Calculated properties

compound, symmetry, method, result
HfMnTlS3, Cmcm, DFT-r2SCAN, "electrons per atom (filled shells, Tl 6s) 1.9; band centre from the Fermi level (filled shells, Tl 6s) -6.03 eV; electrons per atom (filled shells, Tl 6p) 0.9; electrons per atom (filled shells, Mn 3d) 5.5; band centre from the Fermi level (filled shells, Mn 3d) -3.44 eV; electrons per atom (filled shells, Hf 5d) 2.9"
AuMgY4, F-43m, DFT-r2SCAN, nearest neighbours (Y–Au) 2.92 Å; nearest neighbours (Mg–Mg) 3.15 Å; nearest neighbours (Y–Mg) 3.39 Å